DFT results

formula & symmetry & system & theory & result \\
\hline
silver tin antimonide (AgSn2Sb) & R-3m & -0.5% biaxial strain in the (0001) plane & MACE-MPA-0 (machine-learned potential) & energy relative to the unstrained cell 0.101 meV/atom; mean in-plane stress, positive in tension -0.121 GPa \\
Ni3RuGe2Si2 & Amm2 & -2% uniaxial strain along [010] & SG4 & density of states within about 0.2 eV of the Fermi level 0.235 states/eV per atom \\